Computed values

At the r2SCAN+rVV10 level, RbTlGe2Te3 (space group C2) shows an atomic volume of 38 A^3/atom.
According to r²SCAN, Ta2RhZn (space group R-3m) has a crystallographic density D_x of 13.79 g cm⁻³, a formation energy with respect to competing phases of 174 meV atom⁻¹, a cohesive energy E_c of 5.92 eV atom⁻¹ and a DOS at the Fermi level of 0.68 per eV per atom.
According to G0W0 with the Bethe-Salpeter equation (from r2SCAN), Na2TeO3 (space group P21/c, monoclinic) has a calculated optical band gap (G0W0-BSE) of 4.94 eV, a lowest direct exciton energy (G0W0+BSE) of 5.01 eV and a calculated electron–hole binding energy counted in the optical gap E_opt of 0.78 eV.
According to PBEsol+DMFT at 600 K with a fixed double counting, paramagnetic, V2NiCuSi2 (space group Pmn21, orthorhombic) (double counting: fixed, bands: pbesol, kelvin: 600) has a DMFT-calculated electronic gap of the paramagnet of 0.0 eV, a DFT+DMFT mass enhancement factor of 1.33, a γ per formula unit (DMFT) of 12.4 mJ/(mol K²), a largest long-lived local moment of the paramagnet along a single axis from dynamical mean-field theory of 0.33 Bohr magnetons and a largest instantaneous local magnetic moment along one axis from DMFT of 1.92 Bohr magnetons.
According to r²SCAN, LuAl3O6 (space group Pbca, orthorhombic) has a calculated direct band gap of 4.81 eV.
According to r²SCAN, In3WN5 (space group I-42d, tetragonal) has a net magnetization of 0.0 Bohr magnetons per atom.
At the r2SCAN+rVV10 level, NbWS5 (space group P21/m, monoclinic) shows a formation enthalpy of -0.9 eV atom⁻¹.
At the r²SCAN level, YCoGe (space group P4/nmm, tetragonal) shows a crystallographic density D_x of 6.56 g cm⁻³, a cohesive energy E_c of 4.89 eV atom⁻¹ and a DOS at the Fermi level of 0.323 per eV per atom.
At the r²SCAN level, SrCdAlF7 (space group P21/c) shows a crystallographic density D_x of 4.79 g cm⁻³, a formation energy with respect to competing phases of 29 meV atom⁻¹ and a cohesive energy E_c of 4.82 eV atom⁻¹.
According to r2SCAN+rVV10, CoSi2Bi (space group P-3, trigonal) has an atomic volume of 19 A^3/atom.
At the r²SCAN level, Ni2ScS4 (space group C2/m, monoclinic) shows a calculated E_g of 0.0 eV.
At the r²SCAN level, the (21-30) facet of Ca2MnAl3 (space group P63/mmc, hexagonal) shows a γ_surf of 1.1 J m-2.
At the r²SCAN level, GdIrO3 (space group Imma, orthorhombic) shows a maximum atomic magnetic moment μ_max of 6.82 Bohr magnetons and a J_s of 1.24 T.
At the r2SCAN+U level, CoSi(BO3)2 (space group R-3, rhombohedral) (remark: the magnetic order is undecided) shows a maximum atomic magnetic moment μ_max of 2.66 Bohr magnetons, a J_s of 0.42 T and an energy by which FM order is favored over the best competing order of 0.0 meV per magnetic atom.
According to r2SCAN+rVV10, La2ZnS4 (space group Pnma, orthorhombic) has an atomic volume of 24 A^3/atom.
According to r²SCAN, the (0001) facet of AgSc(TeO3)2 (space group P-3m1, trigonal) has a γ_surf of 0.4 J m-2.